Simulation summary

Within PBE+D3(BJ), the (11-20) surface of LiInTe2 (P3m1) (4.5 Å film) (remark: doubtful: it includes the strain energy of another functional's geometry) is found to have a surface energy of 0.34 J m⁻².

the Au3InO2(0001) surface (R-3m) (thickness t = 13.5 Å) was studied in SevenNet-l3i5 (machine-learned potential), where its surface energy equals 0.14 J m⁻².